Simulation summary

Hf6P3SeS5 (Cm) by PET-OMat-S (machine-learned potential) (remark: doubtful: it includes the strain energy of another functional's geometry) → energy relative to the composition-weighted average of Hf2PSe2 and Hf2PS2 in their R-3m forms 0.109 meV/atom